{"compound": "Tl2Cu2HfTe4", "space_group": "C222", "method": "r²SCAN+rVV10", "signed distance to the hull of all other phases (positive above) [meV per atom]": 35}
{"compound": "AlBO3", "space_group": "C2/c", "method": "r2SCAN", "signed distance to the hull of all other phases (positive above) [meV per atom]": 50}
{"compound": "(P3N3Br2Cl4)(Br2)", "space_group": "Cm", "method": "r²SCAN+D4", "signed distance to the hull of all other phases (positive above) [meV per atom]": 53}
{"compound": "Cs2BiCl5", "space_group": "C2/m", "method": "r²SCAN+rVV10", "signed distance to the hull of all other phases (positive above) [meV per atom]": 10}